Simulation summary

Crystal & Space group & Theory & Remark & Result \\
\hline
Hf$_4$B$_2$GeZn & P$\bar{6}$m2 & HSE06 & - & bulk modulus B$_0$ 107 GPa \\
Mo$_2$Se$_3$Te & Cm & r2SCAN & doubtful: it includes the strain energy of another functional's geometry & formation energy per atom -0.5 eV atom⁻¹ \\
Cu$_2$Li$_2$MoO$_4$ & C2/m & PBEsol & - & calculated density 5.685 g/cm^3; mean nearest-neighbour (NN) spacing 1.960 Å; lattice parameter a 10.98 Å; b-axis lattice constant 2.761 Å; c lattice constant 6.612 Å; cell angle beta (conventional cell) 118.8 degrees \\
Cd$_3$AsCl$_3$ & Pm & GAM & - & hole eff. mass (directional harmonic avg.) 0.240 m_e \\